Simulation summary

formula; symmetry; system; method; remark; result
a bilayer of MoSSe (S-Mo-Se from the bottom) on MoSSe (Se-Mo-S from the bottom) in AbA BaB stacking; -; sites lettered from the bottom, anions in capitals; rev-vdW-DF2; not checked against measurements; "valence band maximum relative to the vacuum above -4.894 eV; conduction band minimum relative to the vacuum above -3.937 eV"
rock salt GaN with In on 50% of the cation sites; -; stress-free, one quasi-random Ga24In24N48 cell; r2SCAN+rVV10; this method missed its lab check; energy relative to the wurtzite phase 612.0 meV per formula unit
reaction CI₃(g) + e⁻ → CI₂⁺(g) + I(g) + 2e⁻; -; -; PBE0-D3(BJ)//ωB97X-D3(BJ); not checked against measurements; thermochemical threshold energy at 0 K 10.10 eV
clean germanium (001) 2×1 surface under an equibiaxial in-plane strain of −1.5%; -; reaction GeH4(g) → GeH3* + H* (dissociative adsorption) at the two atoms of one dimer (bare Ge and bare Ge), surface cell area 2.48 nm²; rev-vdW-DF2//r2SCAN+rVV10; r2SCAN+rVV10 missed its lab check on barriers; "activation barrier (from the adsorbed state) 0.70 eV; transition-state energy (relative to the separated reactants) 0.41 eV; reverse barrier 1.70 eV; overall barrier (largest rise from any state to a later one) 0.70 eV"
Be-alloyed rock-salt MgO containing 8 Be in place of Mg per 16 formula units; -; single SQS cell clamped at its stress-free shape and volume, P1 space group, pseudocubic setting with a ≤ b ≤ c, one domain, T = 0 K; LDA; "not checked against measurements; the rock-salt cell is probably only metastable; r2SCAN+rVV10 misses the rise in permittivity seen in real (Be,Mg)O films"; "permittivity between fields of ±1 MV/cm (along a) 15.6; polarization induced by 1 MV/cm (along a, in the stiffer sense) 1.22 μC/cm²; energy density stored at 1 MV/cm (along a, in the stiffer sense) 0.60 J/cm³; polarization induced by 1 MV/cm (along a, in the softer sense) 1.36 μC/cm²; energy density stored at 1 MV/cm (along a, in the softer sense) 0.70 J/cm³"
amorphous InGaZnO4 of low density (5.53 g/cm³); -; "Ga atom (bonded to 5 O; 2.65 Å from the defect) at an O vacancy holding two H (charge +2; as one H on metal and a hydroxyl; the missing O was bonded to 1 Ga and 2 Zn; nearest metals Ga at 2.1 Å, Zn at 2.2 Å, Zn at 2.5 Å, Zn at 3.3 Å and Ga at 3.9 Å)"; LAK on r2SCAN geometries; "such values missed their lab check; a learned potential made the glass"; quadrupole coupling C_Q of ⁷¹Ga 17.3 MHz
La4RuCd; F-43m; r2SCAN structure; r2SCAN+SOC + Boltzmann transport with a constant mean free path; the same calculation in r2SCAN missed its lab check; ordinary weak-field Hall coefficient at 295 K (negative if electron-like) -1.57 ×10⁻¹⁰ m³/C
wurtzite-type GaN with scandium substituted on 50% of the cation sites; -; film orientation (0001), -3% biaxial strain, single quasi-random Ga₂₄Sc₂₄N₄₈ supercell, mono-domain; r²SCAN; not checked against measurements; "elastic constant C11 281 GPa; elastic constant C12 157 GPa; elastic constant C13 134 GPa; elastic constant C33 239 GPa; elastic constant C44 61 GPa"
amorphous Al₂O₃ film surface with an areal OH density of 7.2/nm²; -; "reaction PhSH → SPh* + H* (by S-H scission; PhSH = benzenethiol), surface cell area 1.11 nm², p = 10 Pa"; transition-state theory on HSE06-D3(BJ)//r2SCAN+rVV10; "r2SCAN+rVV10 missed its lab check on sticking probabilities; one patch of a glass that a learned potential made; the slab has a lower form; with estimated vibrations"; log10 of the rate constant of the reaction from the adsorbed state in s⁻¹ (250 °C) 4.3
gas-phase dissociation n-Si4H10 → SiH3SiHSiH2SiH3 + H; -; parent molecule: tetrasilane; ωB97M-V//ωB97X-D3(BJ); not checked against measurements; bond dissociation energy at 0 K 3.66 eV
isolated system of one neutral sodium atom and one neutral iron atom; -; projectile: Fe, target: Na at rest, energy: lab frame, scattering: classical, potential: repulsive part, state: lowest found; scalar-relativistic r2SCAN; not checked against measurements; "nuclear stopping cross section (at 343 eV) 389 eV Å²; nuclear stopping cross section (at 1029 eV) 646 eV Å²; nuclear stopping cross section (at 3429 eV) 998 eV Å²; nuclear stopping cross section (at 10287 eV) 1380 eV Å²"
amorphous In-Ga-Zn oxide (In:Ga:Zn = 2:2:1); -; 28 Ga atoms, defect-free, quenched sample 1; r²SCAN; "not checked against measurements; a learned potential made the glass"; "standard deviation over atoms of the initial-state Ga 1s shift 0.23 eV; lowest initial-state Ga 1s binding-energy shift (relative to their mean) -0.53 eV; highest initial-state Ga 1s binding-energy shift (relative to their mean) 0.46 eV"
the reaction CH2OH* → HCHO* + H* on Ru/Si-terminated CsCl-type RuSi(110); -; -; r2SCAN+rVV10//rev-vdW-DF2; the same calculation in rev-vdW-DF2 missed its lab check; activation barrier from the adsorbed reactant 0.77 eV
Ga-doped 3C-SiC (F-43m) with 3.7% of the Si sites substituted (1.8×10²¹ cm⁻³); -; neutral dopants arranged periodically, fixed undoped r2SCAN cell, without spin-orbit interaction; TASK on r2SCAN geometries; not checked against measurements; "Fermi level below the valence band edge (undoped host with as many holes in rigid bands) 0.187 eV; density of states at the Fermi level (undoped host with as many holes in rigid bands) 1.3e+22 per eV per cm³"
amorphous In-Ga-Zn oxide (In:Ga:Zn = 3:1:1); -; "O atom (bonded to 3 In; to 4 In without the defect; 3.22 Å from the defect) at interstitial H (charge -1; as H on metal; nearest metals In at 1.8 Å, Ga at 1.9 Å, In at 2.8 Å, In at 3.0 Å and In at 3.2 Å)"; r²SCAN; "such values missed their lab check; a learned potential made the glass; usually not the lowest form at this charge"; "quadrupole coupling C_Q of ¹⁷O 2.85 MHz; field-gradient asymmetry η 0.35"
gaseous Zn(NEt2)2; -; name: bis(diethylamido)zinc; ωB97M-V//ωB97X-D3(BJ); the ion is at best metastable; "Zn 4s share of the extra electron's orbital in the relaxed anion 44 %; N 2p share of the extra electron's orbital in the relaxed anion 17 %; N 2s share of the extra electron's orbital in the relaxed anion 4 %; H 1s share of the extra electron's orbital in the relaxed anion 4 %; share of the extra electron's orbital in the relaxed anion that lies outside the free atoms' occupied shells 27 %; root-mean-square radius of the extra electron's orbital in the relaxed anion 2.3 Å"